Calculated properties

PET-MAD-S 1.6 (machine-learned potential) gives W4GeC (#13) a ΔEf of 0.45 eV per atom.

r²SCAN gives TiFe4Ir (#216) (remark: doubtful) a ΔEf of -0.21 eV per atom.

GGA-PBEsol predicts that Rb2LiScH6 (Fm-3m) has a ΔEf of -0.30 eV per atom.

SevenNet-l3i5 (machine-learned potential) predicts that TaNbIr (#69) has a ΔEf of -0.45 eV per atom.

MACE-MPA-0 (machine-learned potential) predicts that BaNi2Si (#59) has a ΔEf of -0.44 eV per atom.

OFR2 gives NbMnNiAl (#216) a ΔEf of -0.30 eV per atom.

GGA-PBEsol gives Mg3ZnGe2Si2O12 (#1) a ΔEf of -2.42 eV per atom.

r²SCAN gives Cs2HfF6 (#225) a ΔEf of -3.74 eV per atom.

GGA-PBEsol gives Au2SnTe3 (Cmc21) a ΔEf of -0.02 eV per atom.

PET-OMAD-S (machine-learned potential) gives LuSe2 (#28) a ΔEf of -1.33 eV per atom.

AM05 predicts that V3Nb3Ge2Si (#189) (ferromagnetic configuration) (remark: doubtful: it includes the strain energy of another functional's geometry) has a ΔEf of -0.53 eV per atom.

MACE-MPA-0 (machine-learned potential) gives AgHg2LaBi2 (P-3m1) a ΔEf of -0.27 eV per atom.

r²SCAN gives Ba2Pd3SiZn4 (C222) a ΔEf of -0.45 eV per atom.

r²SCAN predicts that Nb2Ni2In (P4/mbm) has a ΔEf of -0.18 eV per atom.

r²SCAN gives RhCo2Ni8 (#12) (remark: doubtful: it includes the strain energy of another functional's geometry) a ΔEf of 0.00 eV per atom.

SevenNet-0 (machine-learned potential) predicts that Cs4RbAuO2Se (#123) has a ΔEf of -1.04 eV per atom.

HSE gives Ti2Se3 (R-3m) (remark: doubtful: it includes the strain energy of another functional's geometry) a ΔEf of -1.14 eV per atom.

AM05 gives PbSnSTe (#10) (remark: doubtful: it includes the strain energy of another functional's geometry) a ΔEf of -0.43 eV per atom.

OFR2 gives Pt2Ni3B2 (C2/m) a ΔEf of -0.25 eV per atom.

LDA gives WMo5Al2 (P-4m2) (remark: doubtful: it includes the strain energy of another functional's geometry) a ΔEf of -0.22 eV per atom.

r²SCAN+D3(BJ) gives Ge4SSe6Te (#156) a ΔEf of -0.14 eV per atom.

r²SCAN gives Sr4P2ClI (#166) a ΔEf of -1.83 eV per atom.

PBEsol+D3(BJ) predicts that Ga2AlP2As (#139) has a ΔEf of -0.16 eV per atom.

r²SCAN+D3(BJ) predicts that C5H4N2O3S2 (P-1) has a ΔEf of -0.45 eV per atom.